InGaZnO4 quenched into the amorphous state at 3 K ps⁻¹, O atom (bonded to 1 In, 1 Ga and 1 Zn; 3.72 Å from the defect) at an O vacancy holding two H (charge +2; as one H on metal and a hydroxyl; the missing O was bonded to 1 In, 1 Ga and 2 Zn; nearest metals Ga at 1.9 Å, Zn at 2.1 Å, Zn at 2.5 Å, In at 2.6 Å and Ga at 3.5 Å); LAK on r2SCAN geometries (remark: such values missed their lab check; a learned potential made the glass; includes a lasting rearrangement of the glass); ¹⁷O quadrupolar coupling constant C_Q 4.05 MHz
amorphous InGaO_x (In/Ga = 2/1), O atom (bonded to 2 In and 1 Ga at 1.86 to 2.13 Å) (the higher in coupling of 2 such), pristine, quenched model 1; LAK on r2SCAN geometries (remark: such values missed their lab check; a learned potential made the glass); ¹⁷O quadrupolar coupling constant C_Q 5.36 MHz
amorphous In-Ga-Zn oxide (In:Ga:Zn = 1:3:6), O atom (bonded to 1 In, 1 Ga and 2 Zn at 1.93 to 2.12 Å), defect-free, quenched sample 4; LAK on r2SCAN geometries (remark: such values missed their lab check; a learned potential made the glass); ¹⁷O quadrupolar coupling constant C_Q -1.61 MHz
amorphous-phase In2O3, O atom (bonded to 3 In; 2.62 Å from the defect) at an O vacancy (charge +2; the missing O was bonded to 4 In; nearest metals In at 2.2 Å, In at 2.3 Å, In at 2.3 Å, In at 2.7 Å and In at 3.6 Å); LAK on r2SCAN geometries (remark: such values missed their lab check; a learned potential made the glass; includes a lasting rearrangement of the glass); ¹⁷O quadrupolar coupling constant C_Q 1.88 MHz
amorphous oxide with a metal composition of In:Ga:Zn = 10:1:1, O atom (bonded to 3 In and 1 Zn; 3.20 Å from the defect) at interstitial H (charge -1; as a hydroxyl; nearest metals In at 2.6 Å, Zn at 2.6 Å, In at 2.7 Å, In at 2.8 Å and Zn at 2.9 Å); HSE06 on r2SCAN geometries (remark: such values missed their lab check; a learned potential made the glass; it may ionize in a larger cell; metals trap two of the electrons, and in HSE06 such forms are almost never as stable as charge +1); ¹⁷O quadrupolar coupling constant C_Q 3.39 MHz
amorphous oxide with a metal composition of In:Ga:Zn = 3:1:2, O atom (bonded to 2 In, 1 Ga and 1 Zn; 3.84 Å from the defect) at an O vacancy (charge 0; the missing O was bonded to 1 In and 3 Zn; nearest metals In at 1.7 Å, Zn at 2.0 Å, Zn at 2.3 Å, Zn at 2.5 Å and Zn at 3.4 Å); LAK on r2SCAN geometries (remark: such values missed their lab check; a learned potential made the glass; it may ionize in a larger cell); ¹⁷O quadrupolar coupling constant C_Q 2.91 MHz
amorphous-phase Ga2O3, O atom (bonded to 3 Ga at 1.86 to 1.98 Å), pristine, quenched model 4; LAK on r2SCAN geometries (remark: such values missed their lab check; a learned potential made the glass); ¹⁷O quadrupolar coupling constant C_Q 3.78 MHz
amorphous oxide with a metal composition of In:Ga:Zn = 2:2:1, O atom (bonded to 1 In and 2 Ga at 1.85 to 2.14 Å), pristine, quenched model 8; HSE06 on r2SCAN geometries (remark: such values missed their lab check; a learned potential made the glass); ¹⁷O quadrupolar coupling constant C_Q 5.45 MHz
amorphous In-Ga-Zn oxide (In:Ga:Zn = 1:3:2), O atom (bonded to 2 Ga and 2 Zn; 3.80 Å from the defect) at interstitial H (charge -1; as H on metal; nearest metals In at 1.8 Å, Zn at 2.2 Å, Zn at 2.9 Å, Zn at 2.9 Å and Ga at 3.1 Å); HSE06 on r2SCAN geometries (remark: such values missed their lab check; a learned potential made the glass; usually not the lowest form at this charge; includes a lasting rearrangement of the glass); ¹⁷O quadrupolar coupling constant C_Q 4.08 MHz
amorphous In-Ga oxide (In:Ga = 1:5), O atom (bonded to 1 In and 2 Ga; 3.37 Å from the defect) at an O vacancy (charge +2; the missing O was bonded to 1 In and 2 Ga; nearest metals Ga at 2.0 Å, In at 2.4 Å, Ga at 2.5 Å, Ga at 3.4 Å and Ga at 3.7 Å); LAK on r2SCAN geometries (remark: such values missed their lab check; a learned potential made the glass; the structure isn't a minimum in HSE06; includes a lasting rearrangement of the glass); ¹⁷O quadrupolar coupling constant C_Q 5.20 MHz
amorphous oxide with a metal composition of In:Ga:Zn = 3:1:1, O atom (bonded to 2 In, 1 Ga and 1 Zn; 2.89 Å from the defect) at interstitial H (charge -1; as H on metal; nearest metals Zn at 1.7 Å, In at 1.9 Å, In at 3.0 Å, In at 3.3 Å and Ga at 3.4 Å); LAK on r2SCAN geometries (remark: such values missed their lab check; a learned potential made the glass; usually not the lowest form at this charge); ¹⁷O quadrupolar coupling constant C_Q 2.94 MHz
amorphous InGaO_x (In/Ga = 1/1), O atom (bonded to 2 Ga; 3.32 Å from the defect) at an O vacancy holding one H (charge -1; as H on metal; the missing O was bonded to 3 In; nearest metals In at 1.6 Å, In at 2.1 Å, Ga at 3.1 Å, In at 3.5 Å and In at 3.6 Å); LAK on r2SCAN geometries (remark: such values missed their lab check; a learned potential made the glass; it may ionize in a larger cell; metals trap two of the electrons, and in HSE06 such forms are almost never as stable as charge +1); ¹⁷O quadrupolar coupling constant C_Q 4.84 MHz
amorphous oxide with a metal composition of In:Ga:Zn = 2:1:1, O atom (bonded to 3 In and 1 Ga; 2.90 Å from the defect) at an O vacancy holding one H (charge +1; as H on metal; the missing O was bonded to 4 In; nearest metals In at 2.0 Å, In at 2.3 Å, In at 2.5 Å, In at 2.7 Å and In at 3.6 Å); HSE06 on r2SCAN geometries (remark: such values missed their lab check; a learned potential made the glass); ¹⁷O quadrupolar coupling constant C_Q 2.68 MHz
amorphous oxide with a metal composition of In:Ga:Zn = 1:1:2, O atom (bonded to 1 Ga and 3 Zn at 1.87 to 2.21 Å), pristine, quenched model 3; r2SCAN with semicore states (remark: such values missed their lab check; a learned potential made the glass); ¹⁷O quadrupolar coupling constant C_Q -4.57 MHz
amorphous oxide with a metal composition of In:Ga:Zn = 2:1:2, O atom (bonded to 2 In, 1 Ga and 1 Zn; to 2 In and 1 Ga without the defect; 3.84 Å from the defect) at interstitial H (charge -1; as a hydroxyl; nearest metals Ga at 2.3 Å, In at 2.4 Å, Zn at 2.7 Å, In at 2.7 Å and Zn at 2.8 Å); HSE06 on r2SCAN geometries (remark: such values missed their lab check; a learned potential made the glass; it may ionize in a larger cell; metals trap two of the electrons, and in HSE06 such forms are almost never as stable as charge +1; the sign means little, as η is near 1); ¹⁷O quadrupolar coupling constant C_Q -2.20 MHz
amorphous In-Ga-Zn oxide (In:Ga:Zn = 3:2:1), O atom (bonded to 3 In and 1 Ga at 1.92 to 2.44 Å), defect-free, quenched sample 1; r2SCAN (remark: such values missed their lab check; a learned potential made the glass); ¹⁷O quadrupolar coupling constant C_Q 3.17 MHz; electric-field-gradient (EFG) asymmetry η 0.21